Calculated properties

## MgCd3Zn4O8 (space group Cm), Cu substituting for Zn (site 1 of 3), 12.5% Cu
DFT (PBEsol) results
cell spin magnetic moment: 1.046 μB
largest local spin magnetic moment μ_spin: 0.567 μB

## beta-Ge3N4, neutral H_i, 28-atom host supercell
r2SCAN meta-GGA results
remark: doubtful
cell spin magnetic moment: 0.500 μB
largest local spin magnetic moment μ_spin: 0.018 μB

## MgO (space group Fm-3m, cubic), neutral H_i, 32-atom host supercell
r2SCAN meta-GGA results
cell spin magnetic moment: 1 μB
largest local spin magnetic moment μ_spin: 0.306 μB

## rutile GeO2 (space group P42/mnm), neutral Ge vacancy, 48-atom cell
PBEsol+D3(BJ) results
remark: doubtful: the moment doesn't fit the electron count, so bands are partly filled on this k-mesh
cell spin magnetic moment: 3.691 μB
largest local spin magnetic moment μ_spin: 0.486 μB